DFT results

With LDA, we obtain for Li2CuO2 (C2/c) (-1.5% uniaxial strain along [100], other dimensions held) (remark: doubtful) a uniaxial normal stress (compression negative) of -2.436 GPa.
Calculations on ordered GeTe0.25Se0.75 (R3m) (under uniaxial strain of +1.2% in the [0001] direction) with PBEsol yield a uniaxial normal stress (compression negative) of 0.519 GPa.
Calculations on ordered CsSn0.5Ge0.5I3 (P4/m) (uniaxial strain ∥ [001]: -3%, transverse dimensions constant) with PBE yield a uniaxial normal stress (compression negative) of -1.234 GPa.
With vdW-DF-cx, we obtain for In2GaSb3 (Imm2) (under uniaxial strain of +3.6% in the [100] direction) a uniaxial normal stress (compression negative) of 1.885 GPa.
Calculations on Cd2SiMoO7 (Cm) (uniaxial strain ∥ [010]: -3%, transverse dimensions constant) with PBEsol yield a uniaxial normal stress (compression negative) of -3.243 GPa.
Calculations on TiSn2S3Se3 (P3m1) (under uniaxial strain of -1.6% in the [1-100] direction) with PBE+D3(BJ) yield a uniaxial normal stress (compression negative) of -1.693 GPa.
With PBE, we obtain for ordered Si0.5Ge2.5N4 (Pm) (under uniaxial strain of +1.6% in the [010] direction) a uniaxial normal stress (compression negative) of 5.729 GPa.
Calculations on Ge2SiN4 (Pm) (uniaxial strain ∥ [010]: +2%, transverse dimensions constant) with LDA yield a uniaxial normal stress (compression negative) of 8.808 GPa.